Calculated properties

Formula & Symmetry & System & lab value & Method & Remark & Result \\
\hline
LiBaP & P-62m & Se substituting for P (next to 6 Ba and 3 Li), 16.7% Se & - & DFT-PBEsol & - & lattice constant a 7.567 Å; lattice constant c 4.517 Å; mean distance from the doped site to its 9 nearest neighbours 3.197 Å; change in volume per atom 0.257 % \\
titanium dioxide (TiO$_2$) & No. 152 & - & TiO2 (rutile, P42/mnm): formation enthalpy = -944.75 kJ/mol (298.15 K, oxygen combustion calorimetry) & DFT-PBEsol & - & energy of formation -3.04 eV per atom \\
Ni$_2$CuZn & No. 225 & neutral Ni-on-Cu antisite defect, 32-atom supercell, elemental reference states & - & SevenNet-0 (machine-learned potential) & - & defect formation energy 0.05 eV \\
In$_3$P$_2$As & No. 156 & (11$\bar{2}$0) facet, t$_{film}$ = 8.4 Å & - & DFT-PBEsol & - & ionization potential 5.12 eV \\
SrPbHfTiO$_6$ & No. 82 & - & - & DFT-PBE & doubtful & mean electron mass 0.88 electron masses \\
TiVSi$_4$ & No. 11 & - & - & DFT-PBEsol & - & density of states within about 0.4 eV of the Fermi level 0.502 states/eV per atom \\
tetragonal tungsten disilicide & No. 139 & (110) facet, t$_{film}$ = 9.1 Å & - & DFT-PBEsol & - & mean distance to the nearest neighbour 2.525 Å; distance between the film's outermost nuclei 6.909 Å; shortest distance between two atoms 2.495 Å \\
GaAl$_4$P$_5$ & No. 160 & (11$\bar{2}$0) facet, t$_{film}$ = 3.9 Å & - & PBEsol+D3 & - & electron affinity 3.67 eV \\